Simulation summary

r2SCAN+rVV10 on rescaled r2SCAN geometries predicts that Cl at a vacancy trap on the W sublattice of tungsten mononitride (WN) [Pm-3m, no. 221] (Cl next to 3 W and 7 N, host N displaced off the lattice sites, including the vacancy's formation, Cl taken from Cl2 gas, removed W referred to the pure element) (remark: not checked against measurements) has a heat of solution without zero-point correction of 3.00 eV and an energy of solution corrected for zero-point vibrations using r2SCAN frequencies of 3.04 eV.
RPBE//rev-vdW-DF2 predicts that the reaction Rh(CH2CHCHCH2)(Cp)* → Rh(cyclo[CCHCHCHCH])(CH2CHCHCH2)* + H* on Rh(211) precovered with 7.9 NH per nm² (1.78 nm² cell) has an Ea,app (from the gas-phase reactant) of 2.81 eV.
HSE06 on r2SCAN geometries predicts that SiGe (F-43m) with Be on 3.12% of the Si sites (7.3×10²⁰ cm⁻³) (ordered alloy, periodic array of neutral dopants, at the undoped r2SCAN lattice, no spin-orbit coupling) (remark: this method missed its lab check) has a hole optical mass of 0.346 m₀ and an ωp (unscreened) of 2.41 eV.
HSE06 on r2SCAN geometries predicts that an O atom (bonded to 1 In, 1 Ga and 1 Zn; 3.88 Å from the defect) at interstitial H (charge +1; as a hydroxyl; nearest metals Zn at 2.6 Å, In at 2.6 Å, In at 2.7 Å, In at 2.7 Å and In at 2.8 Å) in amorphous In-Ga-Zn oxide (In:Ga:Zn = 5:1:3) (remark: such values missed their lab check; a learned potential made the glass) has an oxygen-17 quadrupolar coupling C_Q of 4.69 MHz.
DFT (PBEsol) predicts that a 6-atom Nb cluster on bare GaN(10-10) (unreacted with the surface) (remark: the same calculation in r2SCAN+rVV10 missed its lab check; a larger cell may hold a lower, longer shape; rests on an intact structure that is metastable against reacting with the surface; the flat form isn't level) has an E_upright/heaped − E_flat of 0.61 eV.
a mean-field microkinetic model on rev-vdW-DF2 (worse than guessing on published processes) gives three-step thermal ALD of Co on the Co(0001) surface with sequential Co(CO)3(NO), O2 and CH3OH exposures (doses: 10 Pa for 2 s then 100 Pa for 10 s then 100 Pa for 10 s, with 5 s purges) (remark: this model missed its lab check; may miss an oxide, with no Hubbard U; the model has no sink for the precursor's carbon, so any that stays limits growth; unlimited, CVD-like growth from an endless supply of gas, with solid CoN (which is unstable to its elements at 300 °C, and so stands for an impure film) favoured) a net Co loading per cycle at T = 300 °C of 26 atoms/nm² and a net Co loading per cycle at T = 400 °C of 1600 atoms/nm².
hybrid DFT (HSE06) gives the tin–nitrogen complex (SnGe–NGe) in germanium-I (at the measured lattice, charge +1, C3v symmetry) an average N–Ge bond length (3 bonds of the defect N, 64-site supercell, single k-point) of 2.096 Å.
ωB97M-V//ωB97X-D3(BJ) predicts that the gas-phase reaction Ti(CH3CH(CH3)O)4 + HCl → Ti(CH3CH(CH3)O)3Cl + CH3CH(CH3)OH (remark: this method missed its lab check on activation energies; the saddle lies below the separated products) has a ΔH‡(298 K) relative to separated reactants on the singlet surface of -30.5 kJ/mol.
G0W0@ωB97X-D3(BJ)//ωB97X-D3(BJ) predicts that gaseous IrO2Cl2 (name: dichlorodioxoiridium) (remark: not checked against measurements) has an ionisation energy of occupied level 19, counted from the highest, degenerate levels grouped of 29.9 eV and an ionisation energy of occupied level 20, counted from the highest, degenerate levels grouped of 30.7 eV.
r2SCAN molecular dynamics predicts that one impact of a neutral 5 eV H atom on hydrogen-terminated silicon (100) in the 2×1 reconstruction (one H at each end of every dimer) (incident along the normal, on a line that passes 1.92 Å from Si 1.2 Å below the top and 0.14 Å from Si 2.5 Å below the top, slab at 0 K) (remark: one trajectory, not a mean) has a max. H depth relative to the highest host atom (positive below, negative above) of 1.47 Å, a minimum projectile–H separation during the impact of 1.37 Å, a minimum projectile–Si separation during the impact of 1.01 Å, a maximum recoil energy Er,max of Si slab atoms of 0.69 eV and a maximum recoil energy Er,max of H slab atoms of 0.05 eV.
HISS predicts that the carbon–magnesium complex (C_{i}–Mg_{Si}) in 4H-silicon carbide [P63mc, no. 186] (on the quasi-cubic site of Si, net spin 1 μB at charge +1 and 0 μB at charge 0, in a metastable form at charge 0) (remark: it has rearranged away from the named sites; such values missed their lab check) has a 0 K emission peak width (FWHM) for capture of a CBM electron by the +1 charge state of 0.42 eV and an emission linewidth at 0 K for hole capture by the 0 charge state of 0.53 eV.
DD-PBE0 on HSE06 geometries predicts that a tantalum-on-aluminum substitution (TaAl) in wurtzite aluminum nitride [P63mc, no. 186] (charge 0, spin 1, about C3v symmetry, nucleus: Al with 4 N at 1.86 to 1.90 Å, 3.19 Å from the atom with the most spin, mean of 6 alike) has a quadrupole coupling constant CQ(²⁷Al) of -1.91 MHz and a N↑ − N↓ in the atom's Voronoi cell of 0.014 electrons.
r2SCAN+rVV10 on rescaled rev-vdW-DF2 geometries gives Pd substituting for one Mo atom at a depth of 1.5 Å in Si-terminated Mo3Si(110) (Pd relaxes off the site) (remark: the same calculation in rev-vdW-DF2 missed its lab check on pure metals) a substitution energy of Pd for Mo relative to bulk Pd and bulk Mo of 0.83 eV and an E_seg (vs. equivalent site 4.1 Å deep, negative when this site is preferred) of -0.57 eV.
r2SCAN molecular dynamics predicts that a recoiling W atom in WSe2 (2H polytype, bonded to 6 Se, 150-atom cell at 0 K, at r2SCAN+rVV10's lattice, kicked about 3° off the line of one of its bonds, away from that neighbour, 42° from pointing at a bonded neighbour, 47° from the c axis, on a line that passes 1.4 Å from the Se atom 3.9 Å ahead, one trajectory after a recoil of 24.8 eV) has a time of maximum potential energy of 114.3 fs, a recoil atom displacement at peak potential energy of 2.80 Å, a d_min(Se–Se) reached in the cell of 2.52 Å, a d_min(Se–W) reached in the cell of 2.03 Å and a d_min(W–W) reached in the cell of 2.43 Å.
HISS + transition-state theory with a kT/h prefactor gives an S vacancy near the interface of amorphous HfO2 on monolayer MoS2 (1.5 Å into the monolayer MoS2 from interface 2, total charge +1, reaction: H in the S vacancy → the vacancy + H on a nearby anion) (remark: one path at one site in one model; the products have a lower arrangement; not checked against measurements) a log10 of the backward rate constant in s⁻¹, including ZPE correction, at 125 °C of -20.0 and a log10 of the backward rate constant in s⁻¹, including ZPE correction, at 400 °C of -6.3.
DD-PBE0 gives interstitial O in amorphous In-Ga oxide (In:Ga = 1:5) (at a site where it rests at charge 0 as a peroxide ion, with O bonded to Ga at 2.00 Å, Ga at 2.09 Å, and O bonded to Ga at 1.87 Å, Ga at 1.99 Å, Fermi level at the conduction band minimum, against ½O2) (remark: a learned potential made the glass; not checked against measurements, and a related check on crystals missed; a single hole may be bound too weakly; one site in one model) a formation energy at charge -1 of -0.11 eV.
r2SCAN+rVV10//rev-vdW-DF2 predicts that the reaction CH2CHC* → CHCHC* + H* on Pt(111) (remark: the same calculation in rev-vdW-DF2 missed its lab check) has an activation energy from the adsorbed reactant of 1.00 eV.
DFT (r2SCAN) predicts that the jump of one host Si atom into a neighboring Si vacancy in Ti5Si3 [P63/mcm] (3.97 Å jump with fractional vector 0.39, 0.61, 0) (remark: not checked against measurements; not relaxed in its magnetic state; another atom leaves its site on the way) has an activation barrier for the jump of 5.42 eV.
r2SCAN ΔSCF gives a Ga atom (neighbours O at 1.87, 1.94, 1.95, 1.96 and 2.06 Å; nearest metal Ga at 2.77 Å) in In-Ga-Zn oxide (amorphous, 1:1:2 metal atomic ratio) (defect-free, quenched sample 8) (remark: not checked against measurements; a learned potential made the glass) a core-electron binding energy shift ΔCEBE of Ga 2p from the Ga mean in the defect-free film of -0.02 eV.
r2SCAN+rVV10 on r2SCAN geometries predicts that the recoil ejection of GaF from the surface of rearranged form of bare β-Ga2O3(010), then modified (O replaced by 2 F: 0.7 per nm²) (kick along the outward normal to the group GaF as a whole with ligands that it shared with its neighbours, which has 3 Ga-O and 1 F-Ga bonds to the surface and whose Ga lies 0.53 Å below the highest atom, 1.37 nm² cell at 0 K) (remark: not checked against measurements) has an E_removal (neutral GaF to infinite separation, unrelaxed) of 9.30 eV.
HSE06-D3(BJ)//r2SCAN+rVV10 gives the reaction Pb* + 2 F* + CO(g) → Pb vacancy + PbF2(CO)(g) at a top Pb atom (originally bonded to 7 F) on (111) face of β-PbF2 (1.35 nm² cell) (remark: not checked against measurements; the vacancy's form may be peculiar to r2SCAN+rVV10) an overall energy of reaction per atom etched of 3.01 eV.
LAK on r2SCAN geometries gives Br-doped wurtzite CdS (P6₃mc) with Br on 1.39% of the S sites (2.8×10²⁰ cm⁻³) (periodic array of neutral dopants, at the undoped r2SCAN+rVV10 lattice, no spin-orbit coupling) (remark: not checked against measurements) a M_rms·V_cell for dopant scattering of electrons (q = 0.31 Å⁻¹, states 0.46 eV from Ec) of 150 eV Å³.
r2SCAN ΔSCF predicts that an O atom (of a hydroxyl; neighbours Ga at 1.94 Å (which has 5 O), In at 2.29 Å (6 O), In at 2.62 Å (6 O); H at 0.972 Å; 0.97 Å from the defect) at interstitial H (charge +1; as a hydroxyl; nearest metals Ga at 2.5 Å, In at 2.7 Å, Ga at 2.9 Å, In at 3.1 Å and Zn at 3.1 Å) in amorphous InGaZnO4 (cooled at 3 K/ps) (remark: a learned potential made the glass; without the cell's charged background, about 0.2 eV higher per unit of positive charge) has a core-electron binding energy shift ΔCEBE of O 1s from the O mean in the defect-free film of 1.38 eV.
r2SCAN-D4//ωB97X-D3(BJ) predicts that the protolytic elimination of HF from Pt(NH2)2F4 + NH3 to form Pt(NH2)3F3 in the gas phase (remark: the same calculation in ωB97M-V missed its lab check on transition metals' reaction enthalpies; spin-contaminated; a species has a lower, rearranged form) has a 298 K reaction enthalpy of -52.4 kJ/mol.